Computed values

Crystal, Symmetry, System, Functional, Remark, Result
Al4CuPt, C2/m, "(001)-oriented surface, 7.0 Å slab", r2SCAN, -, surface energy per unit area 1.9 J/m²
BaNpP2O8, C2/c, "neutral Np vacancy, 48-atom cell, from the pure elements", PBEsol, -, E_form 9.9 eV
Hf2CN, R3m, "B_C, 1 in every 7 substituted", r2SCAN, -, energy of substitution 1.6 eV
K2Rb2HClBr2, P2/m, -, MS1, doubtful: it includes the strain energy of another functional's geometry, mixing energy relative to K4HClBr2 and Rb4HClBr2 in the P2/m structure 10.14 meV/atom